Calculated properties

O2 Sn1 Zn1 [Pm], +0.75% biaxial strain in the (001) plane by SevenNet-0 (machine-learned potential) → volume 15.9 Å³ per atom
Co2 Ge1 Si1 [P2_1] by DFT-r2SCAN → volume 11.3 Å³ per atom
Cd1 S2 Zn1 [P3m1], -1.2% biaxial strain in the (10-10) plane by DFT-r2SCAN → mean electron mass 0.18 electron masses
Cs2ClBr [R-3m] by DFT-PBE → shear modulus (Hill average) 5.86 GPa, Young's modulus (Hill average) 14.91 GPa, elastic constant C11 18.24 GPa, elastic constant C12 6.16 GPa, elastic constant C13 8.38 GPa
Hg4SSe3 [P3m1] by DFT-HSE06 → calculated band gap 0.00 eV
Mo1 S4 W1, ultrathin sheet, +2% uniaxial strain along a shortest lattice vector by DFT-PBEsol → ionization potential 5.86 eV
Al1 In5 P6 [Cm] by AM05 → mean electron mass 0.08 electron masses
As1 Bi2 Cl1 Lu2 [P3m1] by r2SCAN+D3(BJ) → volume 28.1 Å³ per atom
Ba2 O6 Pb1 Zr1 [Fm-3m], -1% biaxial strain in the (111) plane by HSE06@PBE → calculated band gap 4.18 eV
Al3 As2 Ga2 P3 [R3m], +1.5% biaxial strain in the (0001) plane by PBEsol+D3 → hole mass (harmonic mean over directions) 0.222 m_e
Hf3AlC2 MAX phase by MACE-MPA-0 (machine-learned potential) → volume 15.3 Å³ per atom
Sc2Ta2Al3 [P6/mmm], -0.5% biaxial strain in the (0001) plane by DFT-PBEsol → volume 17.7 Å³ per atom
N7 V3 W4 [P3m1], +1.6% uniaxial strain along [0001], other dimensions held by DFT-r2SCAN → calculated band gap 0.00 eV
ErS [Fm-3m], +1.2% uniaxial strain along [001] by DFT-PBE (remark: not the ground state) → net moment 1.11 μB per atom
Al1 As1 In1 P1 [R3m] by DFT-PBEsol → calculated smallest direct gap 0.561 eV
Mo3 W1 [P2/m], -0.75% biaxial strain in the (001) plane by DFT-PBEsol → longest distance from Mo to its first shell of neighbours 2.736 Å, strain normal to the (001) plane 0.683 %